Formula & Symmetry & System & Functional & Remark & Result \\
\hline
IrBaSbO$_{6}$ & P312 & - & r²SCAN+D3(BJ) & - & hole mass (harmonic mean over directions) 1.712 m_e; largest spin moment on one atom 0.979 μB \\
La2Ir3AgGa4 & P-4m2 & neutral La-on-Ga antisite (site 2 of 3), 30-atom cell & HSE06 & - & density of states within about 0.4 eV of the Fermi level 0.492 states/eV per atom \\
Zn$_{4}$RuLa$_{2}$(100) slab & P4/nmm & 3.5 Å thick layer & optPBE-vdW & doubtful: it includes the strain energy of another functional's geometry & surface energy 1.08 J/m2 \\
AgYCaSrSe$_{4}$ & P2/m & - & PET-OMAD-S (machine-learned potential) & - & volume 25.3 Å³/atom \\
bismuth selenobromide & P3m1 & 2D form, layer count 4 & r²SCAN+D3(BJ) & doubtful & ionization energy 5.20 eV \\
Mn$_{4}$As$_{6}$S$_{3}$ & R3m & Ge substitutional on As (Ge$_{\mathrm{As}}$) (site 2 of 4), 1 out of 12 & LDA & doubtful: it includes the strain energy of another functional's geometry & substitution energy 0.19 eV \\
Ta3NbC5 & Cm & - & LDA & - & density of states within about 0.4 eV of the Fermi level 0.376 states/eV per atom \\
HgAg$_{2}$GeSe$_{3}$Te & Cm & Cu substitutional on Ag (Cu$_{\mathrm{Ag}}$), 1 out of 8 & HSE06 & - & calculated widest gap near the Fermi level 0.418 eV; calculated gap between filled and empty levels 0.418 eV \\
Bi2Te3-type In2Te3 & R-3m & Hg substituting for In, 1 in 14 & rVV10 & - & density of states within about 0.4 eV of the Fermi level 0.442 states/eV per atom \\
Ba2Y2Bi2S & I4/mmm & - & PET-OMat-S (machine-learned potential) & - & bulk modulus 37 GPa \\
PtPdGe & I-4m2 & - & PBEsol & - & elastic constant C13 160.8 GPa; elastic constant C33 198.7 GPa; elastic constant C44 54.65 GPa; Poisson's ratio (Hill average) 0.386; longitudinal speed of sound in a polycrystal 4.355 km/s; transverse speed of sound in a polycrystal 1.875 km/s \\
Rh4Ni & I4/m & (101) surface, 9.4 Å film & HSEsol & - & calculated band gap 0.00 eV \\
IrRh2Ni2Al5 & P4/mmm & (110) surface, 4.2 Å film & SG4 & - & density of states within about 0.2 eV of the Fermi level 0.541 states/eV per atom \\
ScAg8 & I4/mmm & (110) surface, 6.1 Å film & HISS & - & calculated band gap 0.00 eV \\
Al$_{3}$NiRhIrZr$_{3}$ & P3 & neutral Zr-on-Al antisite defect (Zr$_{\mathrm{Al}}$), 27-atom cell, chemical potentials of the pure elements & PBEsol & - & formation energy 1.45 eV \\
SnLaSe & P4/nmm & neutral La-site vacancy (V$_{\mathrm{La}}$), calculated in a cell of 24 atoms & HSE06 & - & density of states within about 0.4 eV of the Fermi level 0.395 states/eV per atom \\
InAgMg$_{2}$S$_{4}$ & Cm & - & PBEsol & - & volume 23.1 Å³/atom \\
NiWO4 & P2/c & In substituting for Ni, 1 in 4 & PBEsol & not the ground state & substitution energy -1.41 eV \\
GaAlAg$_{4}$Y$_{6}$ & C2/m & - & r²SCAN & - & density 6.196 g/cm³; mean distance to the nearest neighbour 3.090 Å; lattice constant a 15.36 Å; lattice constant b 5.118 Å; lattice constant c 8.852 Å; β of the conventional cell 125.1 ° \\
Rb2NbO3F & I4mm & (100) surface, 6.0 Å film & HSE06 & - & ionization energy 4.96 eV \\
lithium niobate-type zinc metagermanate & - & Au substitutional on Zn (Au$_{\mathrm{Zn}}$), 1 out of 8 & r²SCAN & - & net spin moment of the cell 1 μB; largest spin moment on one atom 0.511 μB \\
FeNb$_{2}$ & I4/mmm & - & r²SCAN+rVV10 & doubtful: it includes the strain energy of another functional's geometry & formation energy 0.07 eV/atom \\
W$_{2}$V$_{6}$TiTa$_{3}$ & R3m & - & HSE12s & - & density of states within about 0.4 eV of the Fermi level 0.873 states/eV per atom; energy of mixing from Ta2V3W and Ti2V3W in the R-3m structure 1.442 meV/atom \\
Pt$_{4}$IrSc$_{5}$ & P4/mmm & neutral Pt-site vacancy (V$_{\mathrm{Pt}}$) (14-fold site), calculated in a cell of 40 atoms & r²SCAN & - & mean outward shift of the defect site's first shell of neighbours -0.028 Å; largest shift of a host atom 0.183 Å \\